First-principles data

We ran HSE06 (relaxed in HSE06) on F_O in low-density a-InGaZnO₄ (5.53 g/cm³) (at an O site originally bonded to Ga at 1.86 Å, Zn at 1.94 Å, In at 2.32 Å, In at 2.40 Å) (remark: a learned potential made the glass; not checked against measurements; one site in one model) and found that its (1+/1-) CTL below the CBM is -0.48 eV.

When H2O2 adsorbed on bare Si(100), with buckled dimers (p(2×2)) (coverage 0.85 per nm², intact) is calculated with r2SCAN+rVV10 (remark: at best metastable, as a reacted form is lower in r2SCAN+rVV10), the minimum O-Si distance between adsorbate O and surface Si is 1.92 Å, the largest adsorption-induced change in O-H bond length is 0.034 Å and the largest change in O-O bond length on adsorption is 0.013 Å.